DFT results

Formula; System; Theory; Remark; Result
OH-terminated α-cristobalite SiO2(101) with 4.9 single Si-OH groups per nm²; band of the In-O stretch of O bonded to Hf and In (one mode per cell) at the reacting site after the step Hf-O-H* + InMe3 → Hf-O-InMe2* + CH4 (earlier: HfCl4 binds at O-H and loses Cl as HCl, then H2O replaces the grafted group's Cl with OH, releasing HCl (three times)), lateral cell size 1.6 nm²; DFT (PBEsol); "not checked against measurements; noisy force constants; the product may have lower forms; less sure, as it couples to atoms that were held"; IR band intensity per simulation cell (electric field along the surface normal) 160 km/mol
non-crystalline In–Ga–Zn oxide with [In]:[Ga]:[Zn] = 2:1:1; "In atom (bonded to 5 O and 1 H; to 5 O without the defect; 1.98 Å from the defect) at an O vacancy holding one H (charge -1; as H on metal; the missing O was bonded to 1 In, 1 Ga and 1 Zn; nearest metals Ga at 1.5 Å, In at 1.8 Å, Zn at 2.1 Å, In at 3.6 Å and In at 3.6 Å)"; HSE06 on r²SCAN geometries; "such values missed their lab check, which had only other elements; a learned potential made the glass; it may ionize in a larger cell; metals trap two of the electrons, and in HSE06 such forms are almost never as stable as charge +1"; ¹¹⁵In quadrupolar coupling constant C_Q 225 MHz